First-principles data

Formula, Symmetry, Method, Result
RbCaSbBr6, P312, PBEsol, lowest zone-center optical phonon frequency (negative if imaginary) 18.21 cm⁻¹; average electronic part of the relative permittivity 3.412; long-wavelength refractive index n_∞ averaged over polarisation directions 1.847; birefringence Δn (n_e − n_o) -0.149
Zr5SnN8, F-43m, PBEsol, lowest zone-center optical phonon frequency (negative if imaginary) 82.57 cm⁻¹; birefringence Δn (n_e − n_o) 0.000